Simulation summary

Within ωB97X-D3(BJ), gaseous FeI2(CO)3⁻ (doublet, anion of: tricarbonyldiiodoiron) is found to have a Fe-I distance (center to ligand) of 2.607 Å, a shortest Fe-C distance (center to ligand) of 1.782 Å, a longest Fe-C distance (center to ligand) of 1.826 Å, a smallest C-Fe-C angle of 92 degrees, a largest C-Fe-C angle of 177 degrees and a smallest C-Fe-I angle of 89 degrees.

O⁻ formation from gaseous CrO2F2 by electron-induced ion-pair dissociation, leaving CrOF2⁺ was studied in PBE0-D3(BJ)//ωB97X-D3(BJ) (remark: not checked against measurements; the double hybrid and the other functionals disagree), where its thermochemical threshold energy at 0 K equals 13.51 eV.